First-principles data

According to DD-PBE0, tetragonal Ba2CdWO6 (I4/m, tetragonal) (under 6 GPa) has a theoretical energy gap of 5.09 eV.
According to DFT-PBEsol, ordered Ba$_{0.5}$Sr$_{0.5}$SnN$_{2}$ (I-4, no. 82) (remark: doubtful) has a direction-averaged optical dielectric constant of 6.801 and a directionally averaged long-wavelength refractive index of 2.608.